Q: What does HSE06 give for Zn replacing La (Zn_La) in A-type lanthanum(III) oxide (net spin 1 μB at charge -2 and 0 μB at charge -3) (remark: one charge is never the lowest (negative U))?
A: The configuration-coordinate difference ΔQ between the q = -2 and q = -3 equilibrium geometries is 5.09 amu^½ Å and the largest single-atom relaxation between charge states -2 and -3 is 0.47 angstrom.

Q: What does HSE06 on r²SCAN+rVV10 geometries give for Al-doped brookite TiO2 (2 Al on Ti sites and 1 oxygen vacancy per 16 f.u.) (one quasi-random cell, stress-free) (remark: the same calculation in r2SCAN+rVV10 missed its lab check; these methods wrongly put other TiO2 phases below rutile; the brookite cell's phonons weren't tested)?
A: The energy with the rutile phase taken as zero is -35.9 meV per formula unit.

Q: What does rev-vdW-DF2//r²SCAN+rVV10 give for the reaction triazole → C2H3N3* (with its ring open; triazole = 1,2,4-triazole) on bare Mo(110) slab (1.12 nm² cell) (remark: r2SCAN+rVV10 missed its lab check on barriers)?
A: The activation energy from the adsorbed state is 0.29 eV and the apparent activation energy relative to the separated reactants is -1.83 eV.

Q: What does r²SCAN give for an In atom (bonded to 5 O; 3.01 Å from the defect) at interstitial H (charge -1; as a hydroxyl; nearest metals In at 2.6 Å, In at 2.7 Å, In at 3.0 Å, In at 3.0 Å and In at 3.1 Å) in amorphous indium gallium zinc oxide with an atomic ratio of In:Ga:Zn = 3:1:2 (remark: such values missed their lab check, which had only other elements; a learned potential made the glass; the structure isn't a minimum in HSE06; it may ionize in a larger cell; metals trap two of the electrons, and in HSE06 such forms are almost never as stable as charge +1; includes a lasting rearrangement of the glass)?
A: The C_Q(¹¹⁵In) is 177 MHz and the quadrupolar asymmetry parameter η_Q is 0.72.

Task: estimate the LAK on r²SCAN geometries result for an In atom (neighbours O at 2.06, 2.13, 2.16, 2.32 and 2.34 Å; nearest metal Zn at 2.98 Å; 2.13 Å from the defect) at an O vacancy (charge +1; the missing O was bonded to 2 In, 1 Ga and 1 Zn; nearest metals Ga at 1.9 Å, In at 2.1 Å, Zn at 2.5 Å, In at 2.7 Å and Ga at 3.0 Å) in amorphous indium gallium zinc oxide with an atomic ratio of In:Ga:Zn = 1:1:2 (remark: not checked against measurements; a learned potential made the glass; the isotropic part lacks core polarization; this form is never the stable one in HSE06).
Answer: Fermi contact term for ¹¹⁵In 694 MHz, ¹¹⁵In A-tensor principal value (smallest by absolute value) 662 MHz, second-strongest principal hyperfine coupling to the indium-115 nucleus 665 MHz and A_max(¹¹⁵In) (hyperfine principal value of largest magnitude) 754 MHz

Q: What does r²SCAN ΔSCF on r²SCAN+rVV10 geometries give for an N atom (bonded to 2 C and Hf, and to Hf of the surface) of intact adsorbed HfCp(NMe2)3 on am-HfO2 with a surface OH concentration of 6.7 per nm² (coverage 0.84 per nm²) (remark: not checked against measurements; one small patch, and a learned potential made the glass; at best metastable, as a reacted form is lower; a bond of the surface opens)?
A: The BE(N 1s) − BE(N 1s of N bound to 2 C and one Hf in gas-phase HfCp(NMe2)3) is -0.24 eV, the initial-state N 1s CLS (ref.: N bonded to 2 C and Hf in gas-phase HfCp(NMe2)3) is 0.63 eV and the N 1s final-state shift with respect to N bonded to 2 C and Hf in the free HfCp(NMe2)3 molecule is -0.87 eV.

Q: What does r²SCAN ΔSCF on r²SCAN+rVV10 geometries give for a surface N atom (bonded to 3 H and Si; donating an H bond to Cl, donating an H bond to N; level with the adsorbate-free surface's top heavy atom) beside reacted HCl (split into Cl (with no bond to the surface) and H (on N)) on Si3N4(0001) (β phase, NH2: 6.0 nm⁻², NH: 6.0 nm⁻²) (coverage 0.67 per nm²) (remark: its lab check passed, but had no case like this; other products may be lower)?
A: The nitrogen 1s ionisation energy referred to the adsorbate-free surface's vacuum level after calibration against a single measured line is 404.67 eV, the N 1s relative binding energy (substrate line set to zero) is 4.25 eV, the N 1s CLS in the initial-state approximation, relative to the substrate peak is 3.20 eV and the core-hole screening contribution to the N 1s BE shift relative to the substrate signal is 1.05 eV.

Task: estimate the r²SCAN+rVV10 result for a top Zn atom (originally bonded to 3 O) carrying 1 dmae (the surface has 1 H on its O atoms; dmae = 2-dimethylaminoethoxide) on bare wurtzite ZnO(10-10) (1.34 nm² cell).
Answer: Zn Bader charge 1.28 e, total Bader charge on the ligands -0.58 e, Δz of the Zn atom (positive outward) 0.48 angstrom, length of the shortest bond between Zn and a surface atom 1.91 angstrom and remaining surface coordination of the Zn atom, ligands excluded 3